First-principles data

When orthorhombic K5CrCl8 (Cmmm) is calculated with r2SCAN+U+rVV10, the formation energy per atom is -1.99 eV/atom.
When cubic Ra2CrH6 (Fm-3m) is calculated with r2SCAN, the spontaneous magnetization is 0.25 T and the spin polarization at the Fermi level is -39 %.